Calculations on Nb$_2$WMo in P2/m, monoclinic (-1.2% equibiaxial strain in (100)) with DFT-LDA yield a longest W–neighbour distance in the first coordination sphere of 2.792 Å and an out-of-plane strain ε$_⊥$ for the (100) orientation of 1.636 %.

With GGA-PBEsol, we obtain for MoW2S9 in Cmmm (at 2 GPa) a longest W–neighbour distance in the first coordination sphere of 2.322 Å and a ΔV/V$_0$ of -2.553 %.

Calculations on WMoO6 in Pmm2 (+2.4% biaxial strain in the (001) plane) with GGA-PBE yield a longest W–neighbour distance in the first coordination sphere of 1.949 Å and an out-of-plane strain ε$_⊥$ for the (001) orientation of -2.130 %.

Calculations on WTiO$_4$ in Cmmm, orthorhombic (+0.8% uniaxial deformation along [010]) with GGA-PBEsol yield a longest W–neighbour distance in the first coordination sphere of 2.023 Å and an average strain perpendicular to the loading direction of -0.149 %.

With r²SCAN, we obtain for CuGaW$_2$O$_8$ in C2/c, monoclinic (+1% equibiaxial strain in (100)) a longest W–neighbour distance in the first coordination sphere of 2.191 Å and an out-of-plane strain ε$_⊥$ for the (100) orientation of -0.974 %.

Calculations on MoWTe$_4$ in C2/m, monoclinic (+3.6% uniaxial deformation along [010]) with rev-vdW-DF2 yield a longest W–neighbour distance in the first coordination sphere of 2.754 Å and an average strain perpendicular to the loading direction of -0.778 %.

With GGA-PBEsol, we obtain for W3MoSi8 in C2/m (-1.5% uniaxial strain along [100]) a longest W–neighbour distance in the first coordination sphere of 2.613 Å and an average strain perpendicular to the loading direction of 0.280 %.

Calculations on W$_2$Mo$_2$SSe$_7$ in Cm, monoclinic (+1.5% equibiaxial strain in (100)) with PBE+D3(BJ) yield a longest W–neighbour distance in the first coordination sphere of 2.552 Å and an out-of-plane strain ε$_⊥$ for the (100) orientation of -0.572 %.